DFT results

Crystal & Symmetry & Method & c$_{33}$ [GPa] & c$_{44}$ [GPa] & ν$_H$ & Polycrystalline longitudinal elastic wave velocity v$_l$ [km/s] & Polycrystalline shear wave velocity [km/s] & Elastic-constant Debye temperature T$_D$ [K] \\
\hline
hexagonal Nb$_4$Cu$_3$ & P6/mmm, hexagonal & HSE06 & 346.8 & 66.25 & 0.342 & 5.415 & 2.656 & 358.3 \\